formula  symmetry  functional  atomization energy per unit volume calculated with AFQMC [eV/Å³]
Li2PbSiO4  I-42m  derived from r²SCAN and from AFQMC on cohesion (with the RPA's size correction)  0.449
ScAlB₂O₆  R3̄  derived from r²SCAN and from AFQMC on cohesion (with the RPA's size correction)  0.759
MgCa₂O₃  P3̄m1  derived from r²SCAN and from AFQMC on cohesion (with the RPA's size correction)  0.434
B₂O₃-II  -  derived from r²SCAN and from AFQMC on cohesion (with the RPA's size correction)  0.893